We ran WC on Ag (Fm-3m) and found that its density of states N(E) averaged over approximately E_F ± 0.2 eV is 0.270 states/eV per atom and its avg. Fermi velocity v_F is 14.02 10⁵ m/s.
We ran PBE+D3(BJ) on Sn4Cu3Au (C2) ((001) biaxial strain, ε = +0.5%) and found that its density of states N(E) averaged over approximately E_F ± 0.4 eV is 0.333 states/eV per atom.